r²SCAN+rVV10 predicts that the etch step (*O)3Si(SH) + H2O(g) → (*O)2Si(OH)(SH) + *OH (H2O breaking the Si-O back bond) on α-cristobalite SiO2(101) surface with 4.9 single silanols/nm² (cell area 1.63 nm²) has a shift in the cell's outward dipole moment in the adsorbed-product state, referenced to the surface before the step of 0.10 e Å.
r²SCAN+rVV10 gives the etch step (*Si)2CF2 + HF(g) → (*Si)CHF2 + *SiF (HF breaking the C-Si back bond; once the site has reacted with 1 F2; C in place of the reacting Si atom) on Si(100)-(2×1), with one F on each dimer atom (1.18 nm² cell) a transition-state shift in the cell's outward dipole moment, referenced to the surface before the step of -0.07 e Å, a transition-state Hirshfeld charge of the reacting silicon atom of 0.14 e, a transition-state Hirshfeld charge of the reacting carbon atom of 0.04 e, a transition-state Hirshfeld charge of the reacting fluorine atom of -0.16 e, a transition-state Hirshfeld charge of the reacting hydrogen atom of 0.05 e and a shift in the cell's outward dipole moment in the adsorbed-product state, referenced to the surface before the step of -0.05 e Å.
r²SCAN+rVV10 gives the etch step (*Ge)2(*GeH)GeH + HF(g) + HF(g) → (*Ge)2(*GeH)GeF + HF(g) + H2(g) (HF replacing H, with a second HF as the proton's relay) on Ge(100)(2×1) with two H atoms per dimer (one on each Ge) (cell area 1.28 nm²) a transition-state shift in the cell's outward dipole moment, referenced to the surface before the step of -0.14 e Å, a transition-state Hirshfeld charge of the reacting germanium atom of 0.18 e and a shift in the out-of-plane dipole per cell relative to the pre-step surface (positive toward vacuum, after reaction and loss of any volatile product) of -0.22 e Å.